First-principles data

compound, case, theory, remark, ETS − E(gas-phase reactant) [eV]
reaction Ru(C2H5)Cp(CO)2* → Ru(C2H5)Cp(CO)* + CO* on Ru(0001) precovered with 3.1 C2H5 per nm², 1.59 nm² cell, optB88-vdW//rev-vdW-DF2, "the same calculation in rev-vdW-DF2 missed its lab check on clean surfaces' barriers; the barrier may be too high, as the path starts above the reactants' lowest state; any barrier to entering the layer is left out", -2.35
surface reaction CH3OH_ads → CH2OH_ads + H_ads on Mo(321) with 9.0 × 10¹⁴ cm⁻² of preadsorbed CO, 1.11 nm² cell, RPBE//rev-vdW-DF2, the layer has a lower arrangement that the search missed; the search may have missed a lower arrangement of the layer; any barrier to entering the layer is left out, 1.55
surface reaction HCOOH_ads → CHOH_ads + O_ads on Ir(111) with 2.9 × 10¹⁴ cm⁻² of preadsorbed CH2CHCH2, 1.03 nm² cell, optB88-vdW//rev-vdW-DF2, the same calculation in rev-vdW-DF2 missed its lab check on clean surfaces' barriers; any barrier to entering the layer is left out, 0.31
the reaction H2O* → OH* + H* on Rh(111) precovered with 2.5 Me-amd per nm², "1.57 nm² cell, Me-amd: N,N'-dimethylacetamidinate", r2SCAN+rVV10//rev-vdW-DF2, the same calculation in rev-vdW-DF2 missed its lab check on clean surfaces' barriers; any barrier to entering the layer is left out; the slab's lower magnetic state isn't used, 0.16